r²SCANh predicts that NbFeSb in F-43m has a formation enthalpy of -0.14 eV atom⁻¹.